First-principles data

barium europium iron oxide BaEuFe2O5 (P4/mmm, no. 123) by r2SCAN meta-GGA -> lattice mismatch strain on Fe(001) (best symmetry-preserving match) 3.0 %, area of the smallest cell lattice-matched to iron (001) to within 2% 140 Å², lattice mismatch strain with Fe(001) for the best simple match that retains symmetry 3.0 %, misfit strain for the best simple lattice match to Fe(001) 3.0 %
barium lanthanum iron oxide BaLaFe2O5 (P4/mmm, no. 123) by r2SCAN meta-GGA -> lattice mismatch strain on Fe(001) (best symmetry-preserving match) 1.1 %, area of the smallest cell lattice-matched to iron (001) to within 2% 33 Å², lattice mismatch strain with Fe(001) for the best simple match that retains symmetry 1.1 %, misfit strain for the best simple lattice match to Fe(001) 1.1 %